At the r2SCAN level, Ir<sub>2</sub>CrMo (space group I4/mmm) shows a volume of 14.2 Å³/atom.
According to r2SCAN+U, Fe2In2O7 (space group Fd-3m) has a volume of 10.8 Å³/atom.